formula & space group & method & net spin moment [μB/atom] \\
\hline
Al2CrMnN4 & No. 82 & DFT-r2SCAN & 0.00 \\
Li2Si & No. 166 & DFT-r2SCAN & 0.00 \\
CsAl3Si & Pnma & DFT-r2SCAN & 0.00 \\
AlC2Nb3 & No. 194 & DFT-r2SCAN & 0.00 \\